Calculated properties

Compound	Symmetry	System	Functional	Result	experimental value
wurtzite GaN	P63mc	+1.2% uniaxial strain along [1-100]	optB88-vdW	calculated band gap E$_g$ 1.61 eV	unstrained GaN (P63mc): band gap 3.39 eV (300 K)
Cd$_8$S$_2$Se$_3$Te$_3$	Pmm2	at the lattice parameters of Sn$_8$S$_2$Se$_3$Te$_3$	PBE	mean NN distance 2.737 Å; average distance from the Cd site to the atoms in its nearest-neighbour shell 3.053 Å	-
zincblende aluminum phosphide	F$\bar{4}$3m	-	r2SCAN	V/N 20.6 Å³ per atom	-
Ta$_3$NbC$_3$Si	Immm	-	PBEsol	DOS within ~0.2 eV of E$_F$ 0.446 states/eV per atom	-